RbBiCl14 [P1] / r²SCAN+rVV10 / formation energy: -0.70 eV/atom
triclinic RuTlH₂Cl₈ [P-1, #2] / r²SCAN+rVV10 / formation energy: -0.80 eV/atom
Y3RhZn8 [R3m] / r2SCAN / formation energy: -0.40 eV/atom
orthorhombic NiHfSi₃ [Cmmm, #65] / r2SCAN / formation energy: -0.54 eV/atom
rhombohedral Mn₃LuBa₄O₁₂ [R-3m, #166] / r²SCAN+U / formation energy: -2.72 eV/atom
Ba2NpVO6 [Fm-3m] / r2SCAN / formation energy: -3.19 eV/atom
monoclinic Zn₂Ca₃Sb₄ [C2/m, #12] / r²SCAN+rVV10 / formation energy: -0.80 eV/atom
orthorhombic Bi₃AgO₆ [Cmc2₁, #36] / r2SCAN / formation energy: -0.92 eV/atom
tetragonal ordered Zr₁.₅Ti₀.₅Zn [P4/mmm, #123] / r2SCAN / formation energy: -0.20 eV/atom
rhombohedral RuPb₂CaO₆ [R-3, #148] / r2SCAN / formation energy: -1.59 eV/atom
tetragonal PbAgRb₂F₆ [I4/m, #87] / r2SCAN / formation energy: -2.37 eV/atom
orthorhombic IrSrB [Cmce, #64] / r2SCAN / formation energy: -0.59 eV/atom
trigonal Ga₂Pt₂Rh [P-3m1, #164] / r2SCAN / formation energy: -0.60 eV/atom
cubic Sc₄O [Pm-3m, #221] / r2SCAN / formation energy: -1.20 eV/atom
tetragonal AlZn₅Ba₄ [I4mm, #107] / r2SCAN / formation energy: -0.13 eV/atom
tetragonal Rh₂RuZrB [P4/mmm, #123] / r2SCAN / formation energy: -0.69 eV/atom